[Pb(C2O4)(H2O)2](aq), distorted seesaw, singlet, ligand bound by 2 carboxyl O; ligand, in any protonation state: oxalate / B3LYP-D4/C-PCM with no outer waters / shortest bond length from Pb to the ligand's carboxyl O 2.362 Å / longest bond length from Pb to the ligand's carboxyl O 2.417 Å / shortest bond length from Pb to water 2.503 Å / longest bond length from Pb to water 2.648 Å